Calculated properties

MgO (Fm-3m), vacancy of Mg next to a vacancy of O, charge +1, spin 1/2, about C4v symmetry; PBEsol on HSE06 geometries; total net spin on magnesium atoms -0.01 electrons; total net spin on oxygen atoms 1.01 electrons
β-Si3N4 (P63/m), Mg on Si's site next to a vacancy of N, charge -2, spin 1/2, on the N site with 3 Si at a mean 1.73 Å, about Cs symmetry; DD-PBE0 on HSE06 geometries; total net spin on magnesium atoms 0.08 electrons; total net spin on nitrogen atoms 0.28 electrons; total net spin on silicon atoms 0.64 electrons
rutile tin dioxide, point defect $\mathrm{Mg_{Sn}}$, Q = -1, S = 1/2, point group ~Cs; HSE06; total net spin on magnesium atoms 0.00 electrons; total net spin on oxygen atoms 1.02 electrons; total net spin on tin atoms -0.01 electrons
alpha-quartz silica, $\mathrm{Mg_{Si}}$-$\mathrm{N_{O}}$ associate, q = +2, S = 1/2, approximately C1 symmetry; PBEsol on HSE06 geometries; total net spin on magnesium atoms 0.01 electrons; total net spin on nitrogen atoms 0.72 electrons; total net spin on oxygen atoms 0.24 electrons; total net spin on silicon atoms 0.04 electrons